bare (110) face of copper, reaction C4H9S* → C4H9* + S* at a full inhibitor layer of butanethiol (bound by BuSH → C4H9S* + ½ H2; 5.6 per nm²), 1.08 nm² cell by transition-state theory on r²SCAN+rVV10 (remark: this method missed its lab check on layers' densities and losses; other bonds change too; with estimated vibrations) -> forward activation energy from the Arrhenius equation at 250 °C 0.95 eV, log10 of the forward Arrhenius prefactor in s⁻¹ at 250 °C 13.5, log10 of the forward rate constant in s⁻¹ at 250 °C 4.4, log10(forward TOF / s⁻¹) at 250 °C, without the back reaction 4.4
amorphous HfO₂ with 6.7 OH/nm², reaction FC6H4NH2* → FC6H4NH2 at a full inhibitor layer of FC6H4NH2 (bound by FC6H4NH2 + OH* → C6H5NF* + H2O; 3.3 per nm²), 1.19 nm² cell by transition-state theory on HSE06-D3(BJ)//r²SCAN+rVV10 (remark: r2SCAN+rVV10 missed its lab check on layers' densities and losses; one patch of a glass that a learned potential made; the saddle may be that of another motion) -> forward activation energy from the Arrhenius equation at 250 °C 0.40 eV, log10 of the forward rate constant in s⁻¹ at 250 °C 9.5, lg(k_rev/s⁻¹), T = 250 °C 9.3